DFT results

- α-NaOH [Cmcm, no. 63], at 3 gigapascals: HSE06@PBE theoretical smallest direct gap 4.969 eV
- GeSi2 [P-3m1], +1% biaxial strain in the (0001) plane: LDA lowest optical phonon at the zone centre (negative if imaginary) 74.77 cm⁻¹
- Pb2ZrTiO6 [P4mm]: LDA volume 13 Å³/atom
- Sc3B2N5 [C2/m]: PBE formation energy -0.7 eV/atom